Simulation summary

[HSE06] oxygen interstitial close to the amorphous SiO2/amorphous InGaZnO4 interface, 1.2 Å into the amorphous InGaZnO4 from interface 1, bonded to 1 In + 1 O at charge +2, bonded to 2 Ga + 1 In at charge -2 (remark: one site in one model; the defect moves or rebonds away from this site; this method missed its lab check): effective electron correlation energy, U_eff, of the defect in charge state 0 = 1.12 eV